{"compound": "Ta2WVP4", "space_group": "P3m1", "system": "Se substituting for P (next to 3 Ta and 3 W), 25% Se", "method": "DFT (PBEsol)", "density of states within about 0.4 eV of the Fermi level [states/eV per atom]": 0.462}